Computed values

## S3SeZn4 (Cm)
Stillinger-Weber (force field) results
energy of mixing from ZnSe and ZnS in the P63mc structure: 11.61 meV/atom

## SSeZn2 (Cm)
SevenNet-0 (machine-learned potential) results
energy of mixing from ZnSe and ZnS in the P63mc structure: 10.87 meV/atom